DFT results

silicon-doped HfO₂, orthorhombic, space group Pbcn (No. 60), 6.25% cation-site doping, Hf₃₀Si₂O₆₄ SQS supercell, one configuration, matched to the polar phase's (001) plane at -2% biaxial strain, own lowest-energy orientation / GGA-PBEsol (remark: not checked against measurements) / total energy relative to the ferroelectric orthorhombic (Pca2_1) film -6.6 meV per formula unit